At the HSE06 level, antifluorite K2O(110) (9.0 Å thick film) shows an electron affinity of 1.23 eV.

At the RPBE level, LiBC5(010) (Amm2) (11.5 Å thick film) shows an electron affinity of 4.84 eV.